Calculated properties

| Compound | Space group | experimental value | Method | Result |
|---|---|---|---|---|
| Hf2SiN4 | Fd-3m | - | r²SCAN | theoretical density 9.08 g/cm^3; decomposition energy (negative if stable) 257 meV/atom; cohesive energy per atom 6.64 eV per atom; density of states at the Fermi energy 0.11 per eV per atom |
| In15GeTe8S16 | Cm | - | HSEsol | theoretical density 4.46 g/cm^3 |
| LaBr2Cl | P2_1/m, #11 | - | r²SCAN+rVV10 | theoretical density 4.75 g/cm^3; decomposition energy (negative if stable) -1 meV/atom; cohesive energy per atom 4.62 eV per atom |
| Be4ZrN4 | P2/c | - | r²SCAN | theoretical density 3.91 g/cm^3; decomposition energy (negative if stable) 140 meV/atom; cohesive energy per atom 5.68 eV per atom |
| Sb9Te | P-3m1, #164 | - | r²SCAN+D4 | theoretical density 6.54 g/cm^3; density of states at the Fermi energy 0.211 per eV per atom |
| KCuGeP2 | I-4m2, #119 | - | r²SCAN | theoretical density 3.77 g/cm^3; decomposition energy (negative if stable) 147 meV/atom; cohesive energy per atom 3.28 eV per atom; density of states at the Fermi energy 0.32 per eV per atom |
| CaLaCo2Al4 | P2_1/m, #11 | - | r²SCAN | theoretical density 4.47 g/cm^3; cohesive energy per atom 4.10 eV per atom; density of states at the Fermi energy 0.454 per eV per atom |
| Zn2In2Se5 | P3m1, #156 | - | r²SCAN+U+rVV10 | theoretical density 5.55 g/cm^3; decomposition energy (negative if stable) 69 meV/atom; density of states at the Fermi energy 0.00 per eV per atom |
| Mn5Ga12 | Amm2 | - | r²SCAN | theoretical density 6.68 g/cm^3; decomposition energy (negative if stable) 104 meV/atom; cohesive energy per atom 3.02 eV per atom; density of states at the Fermi energy 0.31 per eV per atom |
| Ca4PBr5 | C2/m, #12 | - | r²SCAN+rVV10 | theoretical density 3.28 g/cm^3; decomposition energy (negative if stable) 3 meV/atom; cohesive energy per atom 4.11 eV per atom |
| ScPdSn | P-62c | - | r²SCAN | theoretical density 7.70 g/cm^3; decomposition energy (negative if stable) -37 meV/atom; cohesive energy per atom 4.68 eV per atom; density of states at the Fermi energy 0.33 per eV per atom |
| LaSbSe | P4/nmm, #129 | - | r²SCAN | theoretical density 6.65 g/cm^3; decomposition energy (negative if stable) -106 meV/atom; cohesive energy per atom 4.76 eV per atom; density of states at the Fermi energy 0.09 per eV per atom |
| T-YTaO4 | - | YTaO4 (phase not stated): density 7.5 g/cm³ (Nb-activated phosphor) | r²SCAN | theoretical density 7.49 g/cm^3; decomposition energy (negative if stable) 15 meV/atom; cohesive energy per atom 7.45 eV per atom |
| MgCN2 | I-42d, #122 | - | r²SCAN+rVV10 | theoretical density 3.52 g/cm^3; decomposition energy (negative if stable) 538 meV/atom; cohesive energy per atom 5.03 eV per atom |
| CoNi2Si6 | P-3m1 | - | r²SCAN | theoretical density 5.01 g/cm^3; decomposition energy (negative if stable) -10 meV/atom; cohesive energy per atom 5.08 eV per atom; density of states at the Fermi energy 0.12 per eV per atom |
| ScAsS | P4/nmm, #129 | - | r²SCAN+rVV10 | theoretical density 4.67 g/cm^3; decomposition energy (negative if stable) 31 meV/atom; cohesive energy per atom 5.01 eV per atom; density of states at the Fermi energy 0.08 per eV per atom |